{"formula": "Sn₂Ge₂Te₃Se", "case": "ultrathin sheet", "xc": "r2SCAN+rVV10", "remark": "doubtful", "electron affinity [eV]": 3.54}
{"formula": "cadmium pyrovanadate(110) surface", "sg": "C2/m", "case": "11.1 Å film", "xc": "TPSS", "electron affinity [eV]": 4.51}
{"formula": "TiGe₂O₆(001) surface", "sg": "C2", "case": "17.3 Å film", "xc": "PBEsol+U", "electron affinity [eV]": 4.16}
{"formula": "MgSnN2", "sg": "R3m", "case": "(11-20) surface, 3.4 Å film", "xc": "PBE+D3(BJ)", "electron affinity [eV]": 4.16}